First-principles data

When PbSi3C4 (P3m1) (-0.75% axial strain in the [11-20] direction) is calculated with AM05, the mean atomic volume is 12 Å3/atom.

We ran PBE+U on SrCrI6O18 (R3) and found that its E_form is -1.2 eV/atom.

When In3GaP4 (P3m1) (-1% axial strain in the [1-100] direction) is calculated with GFN1-xTB (tight binding), the strain energy Es is 0.628 meV per atom and the uniaxial tensile stress (negative in compression) is -0.788 GPa.

When Y2Ni3AsCl (R3m) is calculated with DFT (LDA) (remark: doubtful: it includes the strain energy of another functional's geometry), the E_form is -0.6 eV/atom.

When C54 RuAl2 (+2% axial strain in the [100] direction) is calculated with DFT-PBEsol, the strain energy Es is 4.967 meV per atom and the uniaxial tensile stress (negative in compression) is 5.910 GPa.

We ran DFT-PBEsol on Y2AgGa (P4/mmm) (at 6 GPa) and found that its a is 3.401 Å, its c-axis lattice parameter is 7.234 Å, its density is 7.052 g/cc, its mean nearest-neighbour (NN) spacing is 3.000 Å, its shortest bond length from Ag to its first coordination sphere is 3.028 Å and its longest Ag–neighbour distance in the first coordination sphere is 3.028 Å.

We ran DFT (LDA) on ZrSi2O6 (C222) (-1.5% biaxial strain in the (100) plane) (remark: doubtful) and found that its hole conductivity effective mass (directional harmonic mean) is 2.401 m0.

When LiYS2 (R-3m) is calculated with HSE06@PBE, the theoretical Eg^dir is 4.094 eV.